Crystal, Case, Theory, Mean Born effective charge of oxygen at right angles to the c axis [e], Mean Born dynamical charge of O along [0001] or [001] (c axis) [e]
wurtzite-type ZnO with sodium substituted on 4.17% and gallium on 4.17% of the cation sites, "stress-free, one quasi-random Zn44Na2Ga2O48 cell", r2SCAN+rVV10, -2.06, -2.11
wurtzite-type ZnO with lithium substituted on 25% and scandium on 25% of the cation sites, "stress-free, one quasi-random Zn24Li12Sc12O48 cell", r2SCAN+rVV10, -2.07, -2.25
wurtzite-type ZnO with lithium substituted on 16.7% and boron on 16.7% of the cation sites, "stress-free, one quasi-random Zn32Li8B8O48 cell", r2SCAN+rVV10, -1.90, -2.00
wurtzite GaN alloyed with Mg at 2.08% of the metal sites and O at 2.08% of the non-metal sites, "stress-free, one quasi-random Ga47MgN47O cell", r2SCAN+rVV10, -2.44, -2.80